Formula & Space group & Case & Method & Remark & Surface energy [J/m^2] \\
\hline
CrFe₃C₂O₄F₁₂ & Cm, No. 8 & (101) facet & r2SCAN+rVV10 & may be polar & 0.60 \\